Relaxed structures from a DFT study of N at the coincidence interface of Cu(111) with N-terminated wurtzite AlN(000-1)

They can include metastable forms and reference structures, such as a clean host or a free molecule. Learned potentials proposed many of the starting structures, and made any amorphous part.

A slab (Al36Cu87N37, net moment 5.9 μB), relaxed in r2SCAN with the first 31 atoms held:
160
Lattice="8.849 2.1896 0 -6.3207 6.5687 0 0 0 35.87" pbc="T T F"
N 1.267 1.196 14.029
N 4.219 1.945 14.029
N 7.164 2.667 14.021
N -0.851 3.387 14.015
N 2.095 4.127 14.029
N 5.051 4.865 14.015
N -2.94 5.584 14.015
N -0.003 6.316 14.021
N 2.949 7.043 14.021
Al 0.829 2.896 14.648
Al 3.787 3.656 14.648
Al -3.355 7.284 14.648
Al -4.211 4.38 14.658
Al 6.729 4.367 14.658
Al -1.257 5.089 14.658
Al 1.676 5.836 14.672
Al -0.412 8.021 14.672
Al 2.525 8.737 14.672
Cu -0.004 0.984 17.049
Cu 6.314 3.134 16.995
Cu -1.249 3.168 16.955
Cu -2.552 5.348 16.955
Cu 0.017 5.346 16.995
Cu 2.546 5.334 17.049
Cu 5.061 5.319 16.955
Cu -5.071 5.355 16.995
Cu -1.282 7.519 17.049
Cu 1.263 7.531 16.978
Cu 2.513 0.97 17.111
Cu 3.792 3.136 17.111
Cu 1.276 3.161 17.111
N 0.842 2.909 6.501
N 4.634 6.559 6.501
N -0.423 8.018 6.5
N 3.791 3.64 6.729
N 6.741 4.369 6.728
N -1.265 5.098 6.729
N 1.684 5.828 6.728
N -3.372 7.289 6.729
N 2.528 8.748 6.728
Al 1.244 1.284 7.068
Al 4.29 1.915 7.068
Al 7.105 2.609 7.066
Al -0.766 3.373 7.067
Al 2.047 4.07 7.068
Al 5.036 4.934 7.066
Al -3.009 5.53 7.066
Al -0.021 6.393 7.066
Al 3.025 7.022 7.066
N 1.265 1.201 9.017
N 4.208 1.938 9.017
N 7.166 2.669 9.014
N -0.848 3.396 9.016
N 2.109 4.129 9.017
N 5.055 4.851 9.015
N -2.947 5.59 9.015
N 0 6.31 9.015
N 2.943 7.047 9.014
Al 0.842 2.908 9.585
Al 3.79 3.639 9.596
Al 6.74 4.368 9.591
Al -1.264 5.098 9.592
Al 1.684 5.829 9.594
Al 4.634 6.56 9.579
Al -3.372 7.289 9.596
Al -0.423 8.018 9.582
Al 2.527 8.748 9.594
N 0.842 2.907 11.512
N 3.789 3.64 11.519
N 6.738 4.367 11.511
N -1.262 5.097 11.512
N 1.685 5.829 11.515
N 4.634 6.562 11.504
N -3.37 7.29 11.519
N -0.423 8.017 11.508
N 2.526 8.749 11.515
Al 1.263 1.203 12.104
Al 4.216 1.938 12.103
Al 7.161 2.665 12.099
Al -0.847 3.392 12.093
Al 2.102 4.127 12.104
Al 5.054 4.86 12.094
Al -2.947 5.584 12.094
Al -0.001 6.315 12.099
Al 2.949 7.046 12.099
Cu -0.013 2.427 19.12
Cu 5.068 2.403 19.136
Cu 7.576 2.41 19.114
Cu -3.805 4.604 19.056
Cu -1.266 4.62 19.057
Cu 1.264 4.629 19.132
Cu 3.798 4.611 19.115
Cu 6.325 4.602 19.058
Cu -5.083 6.789 19.135
Cu -2.535 6.787 19.117
Cu 0.004 6.801 19.118
Cu 2.516 6.806 19.11
Cu 2.526 2.415 19.164
Cu -2.532 3.876 21.107
Cu 3.788 6.079 21.147
Cu -1.28 1.683 21.158
Cu 1.243 1.681 21.182
Cu 3.797 1.671 21.195
Cu 6.315 1.677 21.206
Cu -0.009 3.89 21.16
Cu 2.524 3.882 21.179
Cu 5.054 3.875 21.151
Cu -3.804 6.061 21.154
Cu -1.263 6.064 21.164
Cu 1.261 6.079 21.193
Cu 2.5 8.254 21.203
Cu 2.507 0.948 23.228
Cu -1.274 3.142 23.19
Cu 1.25 3.139 23.219
Cu 3.794 3.132 23.221
Cu 6.302 3.14 23.235
Cu -5.077 5.346 23.227
Cu -2.542 5.327 23.185
Cu 2.542 5.348 23.216
Cu 5.056 5.337 23.18
Cu 0.005 5.355 23.25
Cu -0.032 0.963 23.266
Cu -1.255 7.492 23.292
Cu 1.231 7.514 23.33
Cu -3.799 4.6 25.241
Cu -1.272 4.609 25.2
Cu 1.314 4.606 25.22
Cu 3.811 4.597 25.246
Cu 2.512 2.411 25.272
Cu 5.054 2.362 25.305
Cu 7.528 2.418 25.342
Cu -0.032 2.479 25.329
Cu 6.307 4.604 25.255
Cu -2.562 6.746 25.266
Cu -5.102 6.815 25.314
Cu 2.531 6.798 25.316
Cu -0.002 6.73 25.637
Cu -2.416 3.909 27.236
Cu 3.703 1.581 27.252
Cu 1.192 1.795 27.34
Cu 5.029 3.827 27.287
Cu 2.579 3.916 27.306
Cu 0.096 4.37 27.316
Cu -3.885 6.016 27.317
Cu 3.87 6.081 27.287
Cu 2.425 8.308 27.345
Cu -1.311 1.725 27.359
N 0.002 6.354 27.6
Cu 6.231 1.711 27.806
Cu -1.683 6.103 28.401
Cu 1.686 6.052 28.362
Cu -0.934 3.438 29.241
Cu 2.452 0.721 29.316
Cu -0.04 1.133 29.35
Cu 4.124 2.587 29.306
Cu 1.606 3.131 29.342
Cu 3.412 7.523 29.342
Cu 6.107 4.076 29.376
Cu -3.257 4.421 29.376
Cu 3.682 4.938 29.371

A slab (Al36Cu87N37, net moment 5.9 μB), relaxed in r2SCAN with the first 31 atoms held:
160
Lattice="8.849 2.1896 0 -6.3207 6.5687 0 0 0 35.87" pbc="T T F"
N 1.267 1.196 14.029
N 4.219 1.945 14.029
N 7.164 2.667 14.021
N -0.851 3.387 14.015
N 2.095 4.127 14.029
N 5.051 4.865 14.015
N -2.94 5.584 14.015
N -0.003 6.316 14.021
N 2.949 7.043 14.021
Al 0.829 2.896 14.648
Al 3.787 3.656 14.648
Al -3.355 7.284 14.648
Al -4.211 4.38 14.658
Al 6.729 4.367 14.658
Al -1.257 5.089 14.658
Al 1.676 5.836 14.672
Al -0.412 8.021 14.672
Al 2.525 8.737 14.672
Cu -0.004 0.984 17.049
Cu 6.314 3.134 16.995
Cu -1.249 3.168 16.955
Cu -2.552 5.348 16.955
Cu 0.017 5.346 16.995
Cu 2.546 5.334 17.049
Cu 5.061 5.319 16.955
Cu -5.071 5.355 16.995
Cu -1.282 7.519 17.049
Cu 1.263 7.531 16.978
Cu 2.513 0.97 17.111
Cu 3.792 3.136 17.111
Cu 1.276 3.161 17.111
N 0.842 2.909 6.502
N 4.634 6.559 6.502
N -0.423 8.018 6.501
N 3.791 3.639 6.729
N 6.741 4.369 6.729
N -1.265 5.098 6.729
N 1.684 5.828 6.728
N -3.372 7.289 6.729
N 2.527 8.748 6.728
Al 1.244 1.284 7.069
Al 4.29 1.914 7.068
Al 7.104 2.61 7.066
Al -0.767 3.373 7.067
Al 2.047 4.07 7.069
Al 5.036 4.933 7.067
Al -3.008 5.53 7.067
Al -0.02 6.393 7.066
Al 3.025 7.023 7.066
N 1.265 1.201 9.017
N 4.208 1.938 9.017
N 7.166 2.669 9.015
N -0.848 3.396 9.016
N 2.109 4.129 9.017
N 5.055 4.851 9.016
N -2.947 5.59 9.016
N 0.001 6.31 9.015
N 2.943 7.047 9.015
Al 0.842 2.908 9.585
Al 3.79 3.639 9.596
Al 6.74 4.368 9.592
Al -1.264 5.098 9.592
Al 1.685 5.829 9.594
Al 4.634 6.56 9.58
Al -3.372 7.289 9.596
Al -0.423 8.018 9.583
Al 2.527 8.748 9.594
N 0.841 2.907 11.512
N 3.789 3.64 11.519
N 6.738 4.367 11.512
N -1.262 5.097 11.512
N 1.685 5.829 11.515
N 4.634 6.562 11.505
N -3.37 7.29 11.519
N -0.423 8.017 11.508
N 2.526 8.749 11.515
Al 1.263 1.203 12.104
Al 4.216 1.938 12.104
Al 7.161 2.665 12.099
Al -0.847 3.392 12.094
Al 2.102 4.127 12.104
Al 5.054 4.86 12.094
Al -2.947 5.584 12.094
Al 0 6.315 12.099
Al 2.949 7.046 12.099
Cu -0.007 2.425 19.116
Cu 5.069 2.408 19.135
Cu 7.584 2.407 19.103
Cu -3.804 4.605 19.065
Cu -1.267 4.616 19.061
Cu 1.267 4.625 19.135
Cu 3.8 4.613 19.122
Cu 6.327 4.602 19.061
Cu -5.073 6.792 19.133
Cu -2.534 6.788 19.122
Cu 0.006 6.797 19.108
Cu 2.522 6.801 19.115
Cu 2.527 2.423 19.167
Cu -1.271 1.675 21.146
Cu -2.533 3.874 21.119
Cu 1.256 1.684 21.184
Cu 3.794 1.685 21.186
Cu 6.328 1.677 21.175
Cu -0.006 3.877 21.159
Cu 2.534 3.893 21.198
Cu 5.06 3.881 21.165
Cu -3.801 6.057 21.175
Cu -1.26 6.058 21.157
Cu 1.266 6.066 21.187
Cu 3.789 6.075 21.177
Cu 2.525 8.249 21.185
Cu 0.002 0.946 23.232
Cu 2.523 0.952 23.241
Cu -1.271 3.128 23.189
Cu 1.272 3.147 23.23
Cu 6.317 3.139 23.215
Cu -2.533 5.316 23.206
Cu 0.001 5.317 23.232
Cu 5.06 5.341 23.221
Cu -1.27 7.521 23.221
Cu 3.803 3.154 23.251
Cu -5.074 5.329 23.282
Cu 2.529 5.352 23.288
Cu 1.265 7.514 23.251
Cu 0.006 2.389 25.258
Cu 2.572 2.421 25.301
Cu 5.1 2.403 25.311
Cu 7.577 2.424 25.26
Cu -1.265 4.548 25.253
Cu -3.807 4.61 25.301
Cu 1.263 4.581 25.321
Cu 3.815 4.636 25.317
Cu 6.312 4.593 25.271
Cu -5.055 6.795 25.328
Cu -2.521 6.762 25.263
Cu -0.035 6.768 25.25
Cu 2.431 6.824 25.415
Cu -1.316 1.608 27.294
Cu 3.953 1.586 27.304
Cu 1.344 1.752 27.303
Cu 0.032 3.746 27.317
Cu -2.567 3.837 27.325
Cu 2.648 3.896 27.335
Cu -1.149 5.921 27.267
Cu 5.08 3.796 27.396
Cu -3.705 6.124 27.356
Cu 3.721 6.264 27.408
N 1.906 7.112 27.358
Cu 0.193 8.072 27.443
Cu -6.074 6.361 28.193
Cu 1.136 5.686 28.321
Cu -0.193 1.989 29.327
Cu -1.007 4.399 29.337
Cu -1.91 6.751 29.323
Cu 2.145 0.97 29.394
Cu 4.005 2.649 29.403
Cu 1.615 3.511 29.426
Cu 6.194 4.665 29.363
Cu -3.544 4.824 29.367
Cu 3.719 4.982 29.371
